Simulation summary

formula  space group  system  functional  remark  result
tetragonal V2In  I4/mmm, #139  -  DFT (LDA)  -  DOS near EF (about ±0.2 eV) 0.743 states/eV per atom; mean Fermi speed 3.325 10⁵ m/s
hexagonal NbAu2(11-20) surface  P6/mmm, #191  4.6 Å slab  DFT (r2SCAN)  -  DOS near EF (about ±0.2 eV) 1.259 states/eV per atom
TiCo2Al  -  (100) thin film, about 9 Å thick, orientation given in the ordered crystal's axes, with gallium in place of the outermost aluminum  vdW-DF-C09  doubtful: the cells may be in different spin or electronic states, so their differences needn't come from the stated change  DOS near EF (about ±0.2 eV) 0.844 states/eV per atom
MgTaPt2  -  (110) thin film, ~12 Å thick, outermost Mg replaced by Zn  DFT (r2SCAN)  -  DOS near EF (about ±0.2 eV) 0.558 states/eV per atom
Y3PtIn3Sn2  -  (10-10) thin film, about 13 Å thick, orientation given in the ordered crystal's axes, with germanium in place of the outermost tin  hybrid DFT (HSE06)  -  DOS near EF (about ±0.2 eV) 0.272 states/eV per atom
tetragonal ZrNbMn2(110) surface  P4/mmm, #123  4.3 Å slab  optPBE-vdW  -  DOS near EF (about ±0.2 eV) 1.306 states/eV per atom; electron spin polarization in an energy window around EF -39.35 %; largest on-site spin moment 1.769 Bohr magnetons
orthorhombic NbPtAu(001) surface  Cmcm, #63  9.2 Å slab  DFT (PBEsol)  -  DOS near EF (about ±0.2 eV) 0.877 states/eV per atom
Ti2WRh  -  (110) thin film, ~9 Å thick, outermost Ti replaced by Zr  DFT (PBEsol)  -  DOS near EF (about ±0.2 eV) 1.066 states/eV per atom
rhombohedral CoPtGe4(11-20) surface  R-3m, #166  4.1 Å slab  DFT (PBEsol)  -  DOS near EF (about ±0.2 eV) 0.552 states/eV per atom
orthorhombic InSn(001) surface  Pmmn, #59  20.1 Å slab  hybrid DFT (HSE06)  -  DOS near EF (about ±0.2 eV) 0.354 states/eV per atom
monoclinic MgSn2  C2/m, #12  -  DFT (r2SCAN)  -  DOS near EF (about ±0.2 eV) 0.377 states/eV per atom
orthorhombic La2RhSn4  Amm2, #38  -  hybrid DFT (HSE06)  -  DOS near EF (about ±0.2 eV) 0.413 states/eV per atom
CaY2Ru  P4/mmm  (110) surface, 7.2 Å film  DFT (r2SCAN)  -  DOS near EF (about ±0.2 eV) 1.077 states/eV per atom
Y6N5F  -  (010) thin film, t_film ≈ 10 Å, surface ∥ parent {110}_cubic, outermost Y → In  DFT (LDA)  -  DOS near EF (about ±0.2 eV) 0.171 states/eV per atom
cubic LaYRuPd  F-43m, #216  -  vdW-DF3-opt1  -  DOS near EF (about ±0.2 eV) 0.593 states/eV per atom; mean Fermi speed 3.521 10⁵ m/s
trigonal ZrRh3Zn2(10-10) surface  P-3m1, #164  3.8 Å slab  HSE03  doubtful  DOS near EF (about ±0.2 eV) 0.555 states/eV per atom